15R-zinc sulfide by hybrid DFT (HSE06) -> calculated smallest direct band-gap energy Eg,dir 3.43 eV [observed: ZnS (sphalerite, F-43m): band gap 3.6 eV]
MgCs2GeCl6 (Amm2, no. 38) by hybrid DFT (HSE06) -> calculated smallest direct band-gap energy Eg,dir 3.10 eV, calculated SOC-corrected band gap 3.04 eV
Nb2Mg2O7 (P1, no. 1), without spin polarization by r²SCANh -> calculated smallest direct band-gap energy Eg,dir 4.86 eV, density ρ 4.12 g/cm3
Zn4Li6Si3O13 (P6_3, no. 173) by hybrid DFT (HSE06) -> calculated smallest direct band-gap energy Eg,dir 5.19 eV, density ρ 3.66 g/cm3, signed distance to the hull of all other phases (positive above) 26 meV per atom
Ti2O3 (C2/c) by r²SCAN+U+rVV10 -> calculated smallest direct band-gap energy Eg,dir 1.00 eV
UAgRbTeS2 (Cmcm, no. 63) by hybrid DFT (HSE06) -> calculated smallest direct band-gap energy Eg,dir 1.78 eV
GaBeCuSeS2 (Cc, no. 9) by r²SCAN+rVV10 -> calculated smallest direct band-gap energy Eg,dir 1.80 eV
MgCsSiTe3 (P2_1/c, no. 14) by hybrid DFT (HSE06) -> calculated smallest direct band-gap energy Eg,dir 2.78 eV, calculated SOC-corrected band gap 2.69 eV
Sn3CdAg7GdTe4Se8 (P1, no. 1) by hybrid DFT (HSE06) -> calculated smallest direct band-gap energy Eg,dir 0.59 eV
Sn3GeS8 (R-3m, no. 166) by hybrid DFT (HSE06) -> calculated smallest direct band-gap energy Eg,dir 1.75 eV
Sr2BiAlO6 (Fm-3m) by hybrid DFT (HSE06) -> calculated smallest direct band-gap energy Eg,dir 1.89 eV
YLuO3 (R-3, no. 148) by HSE06+D3 -> calculated smallest direct band-gap energy Eg,dir 6.12 eV, calculated SOC-corrected band gap 6.03 eV, density ρ 7.53 g/cm3, signed distance to the hull of all other phases (positive above) 45 meV per atom